Simulation summary

Crystal	Space group	Theory	Remark	Result
Ba2AlSe4	P21/c, #14	HSE06	-	computed band gap 1.9 eV
neodymium tantalate (NdTaO4)	P2/c, #13	HSE06	4f moments left out	net magnetic moment 0.0 μB/atom